crystal  case  method  remark  result
bare (010) surface of NiSi (space group Pnma, b < a and b < c)  surface Si atom (bonded to 4 Ni and Si, and to C of the adsorbate; level with the adsorbate-free surface's top heavy atom) beside intact adsorbed acetic acid, adsorbed at an areal density of 0.89/nm²  r2SCAN ΔSCF on r2SCAN+rVV10 geometries  its lab check passed, but had no case like this; the thin slab distorts; the surface is metastable, as it has a lower form; at best metastable, as a reacted form is lower  Si 2p3/2 core-electron binding energy (CEBE) from EF on a scale anchored to one measured line 99.18 eV; Si 2p3/2 core-level shift with respect to the substrate line -0.39 eV; Si 2p3/2 XPS shift due to initial-state effects, measured from the substrate's own peak -0.38 eV; Si 2p3/2 core-level shift from the substrate line (final-state part only) -0.01 eV
bare Si(100), with buckled dimers (p(2×2))  surface Si atom (bonded to 3 Si, and to Si of the adsorbate; 0.3 Å below the adsorbate-free surface's top heavy atom) beside reacted SiH3(NEt2) (split into SiH3 (on Si) and C4H10N (on Si)), coverage 0.85 per nm²  r2SCAN ΔSCF on r2SCAN+rVV10 geometries  its lab check passed, but had no case like this; other products may be lower  Si 2p3/2 core-level binding energy (CLBE, from the surface's pre-adsorption vacuum level, aligned to one measured peak) 104.06 eV; Si 2p3/2 core-level shift with respect to the substrate line -0.19 eV; Si 2p3/2 XPS shift due to initial-state effects, measured from the substrate's own peak -0.30 eV; Si 2p3/2 core-level shift from the substrate line (final-state part only) 0.11 eV
bare CoSi2(111) slab whose topmost trilayer is Si–Co–Si  surface Si atom (bonded to 3 Co and 2 Si, and to O of the adsorbate; level with the adsorbate-free surface's top heavy atom) beside intact adsorbed COS, adsorbed at an areal density of 0.91/nm²  RPBE ΔSCF on r2SCAN+rVV10 geometries  its lab check passed, but had no case like this; at best metastable, as a reacted form is lower  Si 2p3/2 core-electron binding energy (CEBE) from EF on a scale anchored to one measured line 99.81 eV; Si 2p3/2 core-level shift with respect to the substrate line 0.32 eV
(101) surface of α-cristobalite SiO2 bearing 2.4 trimethylsiloxy and 2.4 OH groups per square nanometer  surface Si atom (bonded to O and 2 C, and to Cl of the adsorbate; 1.3 Å below the adsorbate-free surface's top heavy atom) beside reacted Cl2 (split into CH3Cl (with CH3 from the slab, with no bond to the surface) and Cl (on Si)), adsorbed at an areal density of 0.61/nm²  HSE06 ΔSCF on r2SCAN+rVV10 geometries  its lab check passed, but had no case like this; one of several forms of this termination; other products may be lower  Si 2p3/2 core-level binding energy (CLBE, from the surface's pre-adsorption vacuum level, aligned to one measured peak) 106.62 eV; Si 2p3/2 core-level shift with respect to the substrate line -1.25 eV
amorphous Si3N4 with 4.3 NH2 and 4.3 NH per nm²  surface Si atom (bonded to 4 N, and to O of the adsorbate; 1.7 Å below the adsorbate-free surface's top heavy atom) beside intact adsorbed butanal, coverage 0.86 per nm²  r2SCAN ΔSCF on r2SCAN+rVV10 geometries  its lab check passed, but had no case like this; one small patch, and a learned potential made the glass; the surface is metastable, as it has a lower form; at best metastable, as a reacted form is lower  Si 2p3/2 core-level binding energy (CLBE, from the surface's pre-adsorption vacuum level, aligned to one measured peak) 105.45 eV; Si 2p3/2 core-level shift with respect to the substrate line 0.22 eV; Si 2p3/2 XPS shift due to initial-state effects, measured from the substrate's own peak 0.21 eV; Si 2p3/2 core-level shift from the substrate line (final-state part only) 0.01 eV
(110) surface of molybdenum with a 2×1 superstructure of oxygen in threefold hollows at half-monolayer coverage  Si atom (in C3H9Si; bonded to 3 C, and to O of the surface) of reacted SiHMe3 (split into C3H9Si (on O) and H (on Mo)), adsorbed at an areal density of 0.89/nm²  PBEsol ΔSCF on r2SCAN+rVV10 geometries  its lab check passed, but had no case like this; other products may be lower  Si 2p3/2 core-electron binding energy (CEBE) from EF on a scale anchored to one measured line 100.86 eV
bare TiN(100)  Si atom (bonded to H and 3 C) of intact adsorbed SiHMe3, coverage 0.86 per nm²  r2SCAN ΔSCF on r2SCAN+rVV10 geometries  its lab check passed, but had no case like this; the hole is probably overscreened in this small cell  Si 2p3/2 core-electron binding energy (CEBE) from EF on a scale anchored to one measured line 102.11 eV
bare Ru(0001) slab  Si atom (bonded to 4 O) of intact adsorbed Si(OEt)4, adsorbed at an areal density of 0.99/nm²  RPBE ΔSCF on r2SCAN+rVV10 geometries  its lab check passed, but had no case like this; the hole is probably overscreened in this small cell  Si 2p3/2 core-electron binding energy (CEBE) from EF on a scale anchored to one measured line 103.32 eV
(100)-oriented Si0.5Ge0.5 in the 2×1 dimer reconstruction with one chemisorbed H at every dimer atom  surface Si atom (bonded to H, Si and Ge, and to C of the adsorbate; 0.1 Å above the adsorbate-free surface's top heavy atom) beside reacted AlMe3 (split into C2H6Al (on Ge) and CH3 (on Si)), adsorbed at an areal density of 0.82/nm²  r2SCAN ΔSCF on r2SCAN+rVV10 geometries  its lab check passed, but had no case like this; one random arrangement of the alloy; other products may be lower  Si 2p3/2 core-level binding energy (CLBE, from the surface's pre-adsorption vacuum level, aligned to one measured peak) 104.66 eV; Si 2p3/2 core-level shift with respect to the substrate line 0.71 eV; Si 2p3/2 XPS shift due to initial-state effects, measured from the substrate's own peak 0.28 eV; Si 2p3/2 core-level shift from the substrate line (final-state part only) 0.43 eV
OH-covered 4H-SiC (0001) face (one OH per topmost silicon atom)  surface Si atom (bonded to O and 3 C; 1.6 Å below the surface's top heavy atom; one of 12 alike)  PBEsol ΔSCF on r2SCAN+rVV10 geometries  an idealized termination  Si 2p3/2 photoelectron peak position on a vacuum-referenced binding-energy scale calibrated with one experimental line 105.62 eV; Si 2p3/2 core-level shift with respect to the substrate line 0.32 eV
bare C54-TiSi2(001)  surface Si atom (bonded to 2 Si and 2 Ti, and to N of the adsorbate; 0.2 Å above the adsorbate-free surface's top heavy atom) beside intact adsorbed N2, coverage 0.64 per nm²  r2SCAN ΔSCF on r2SCAN+rVV10 geometries  its lab check passed, but had no case like this; the thin slab distorts; the surface is metastable, as it has a lower form; a bond of the surface opens  Si 2p3/2 core-electron binding energy (CEBE) from EF on a scale anchored to one measured line 99.55 eV; Si 2p3/2 core-level shift with respect to the substrate line 0.58 eV; Si 2p3/2 XPS shift due to initial-state effects, measured from the substrate's own peak 0.52 eV; Si 2p3/2 core-level shift from the substrate line (final-state part only) 0.06 eV